clean amorphous InGaZnO$_{4}$ surface, one impact of a neutral 5 eV Cl atom, along the surface normal, aiming point 0.1 Å from the uppermost In atom, trajectory missing O at the top by 1.69 Å and In 1.2 Å below the top by 0.10 Å, 0 K slab; r2SCAN molecular dynamics (remark: one trajectory, not a mean; a learned potential made the glass); largest depth attained by Cl along the inward normal from the uppermost host atom (negative above it): -0.65 Å; projectile–In d$_{min}$ over the whole run: 1.88 Å; projectile–O d$_{min}$ over the whole run: 2.03 Å; peak recoil kinetic energy of any single O atom in the slab: 1.08 eV; peak recoil kinetic energy of any single In atom in the slab: 2.08 eV; peak recoil kinetic energy of any single Ga atom in the slab: 0.48 eV